At the r2SCAN level, Hf14ZrTcO32 [No. 1] shows a compression modulus of 216 GPa.
At the r2SCAN+U level, matsubaraite (Sr4Ti5Si4O22) [No. 12] shows a compression modulus of 140 GPa.
At the r2SCAN+rVV10 level, Y3SbTe2 [No. 139] shows a compression modulus of 67 GPa.
At the r2SCAN level, Hf7ZrO16 [I-4m2] shows a compression modulus of 200 GPa.
According to r2SCAN, Mo6GeSi [No. 200] has a compression modulus of 259 GPa.
At the PBEsol level, Sr2V5O9 [No. 123] shows a compression modulus of 211 GPa.
According to r2SCAN, MgHgTe2 [No. 122] has a compression modulus of 39 GPa.
At the r2SCAN level, YNi4Zn8 [I4/mmm] shows a compression modulus of 126 GPa.
According to r2SCAN, LiAuGa [No. 187] has a compression modulus of 73 GPa.
At the r2SCAN+rVV10 level, RbUI6 [No. 148] shows a compression modulus of 12 GPa.
At the r2SCAN level, Ca5Rh2Hg [No. 140] shows a compression modulus of 37 GPa.
At the r2SCAN+rVV10 level, RbScO2 [R-3m] shows a compression modulus of 110 GPa.
According to LDA, LaCu4Al2 [Pnma] has a compression modulus of 119 GPa.
According to r2SCAN+rVV10, Gd3Pt5 [No. 189] has a compression modulus of 140 GPa.
At the r2SCAN level, ScPdSi [No. 62] shows a compression modulus of 135 GPa.
At the r2SCAN+rVV10 level, Nd3Sb2Se [No. 71] shows a compression modulus of 67 GPa.
According to PBEsol, Ni2HfSi [No. 194] has a compression modulus of 198 GPa.
At the r2SCAN level, CoPt8 [No. 139] shows a compression modulus of 260 GPa.
At the r2SCAN level, Ni7Pt [No. 225] shows a compression modulus of 206 GPa.
At the r2SCAN level, Y2Au2In [No. 127] shows a compression modulus of 89 GPa.
At the r2SCAN level, Na2Mg5(PO4)4 [No. 2] shows a compression modulus of 87 GPa.
According to r2SCAN, Pd8In2Te [No. 123] has a compression modulus of 148 GPa.
At the r2SCAN level, V3MoRu2 [No. 164] shows a compression modulus of 264 GPa.
According to r2SCAN, Ba3Ca2Si2N6 [C2/c] has a compression modulus of 83 GPa.